DFT results

r2SCAN meta-GGA predicts that a TaNb4Fe4P4(210) slab in I4/m, No. 87 has a γ_surf of 2.29 J/m^2.
r2SCAN meta-GGA gives a Mo3Cr(112) slab in P4/nmm, No. 129 a γ_surf of 3.07 J/m^2.
r2SCAN meta-GGA gives a Ti3V2N5(10-12) slab in P63/mmc, No. 194 a γ_surf of 2.09 J/m^2.
r2SCAN meta-GGA predicts that a Sc2TiMn3Si3(031) slab in Amm2, No. 38 has a γ_surf of 1.84 J/m^2.
r2SCAN meta-GGA gives the (211) surface of cubic perovskite strontium ferrate(IV) a γ_surf of 1.12 J/m^2.
r2SCAN meta-GGA gives an AuCd(110) slab in P213, No. 198 a γ_surf of 0.78 J/m^2.
r2SCAN meta-GGA gives a Fe7Si(201) slab in Pm-3, No. 200 a γ_surf of 2.18 J/m^2.
r2SCAN meta-GGA predicts that a PtHg(112) slab in P4/n, No. 85 has a γ_surf of 0.88 J/m^2.
r²SCAN+rVV10 gives a NaLiHgGe(021) slab in P21/m, No. 11 a γ_surf of 0.52 J/m^2.
r2SCAN meta-GGA predicts that the (11-20) surface of ScMnAl2Si2 in P63/mmc has a γ_surf of 1.48 J/m^2.
r2SCAN meta-GGA predicts that the (001) surface of BaSrNi2O4 in I4/mmm has a γ_surf of 0.85 J/m^2.
r2SCAN meta-GGA predicts that a Lu2Ni9Al(101) slab in Cmmm, No. 65 has a γ_surf of 2.12 J/m^2.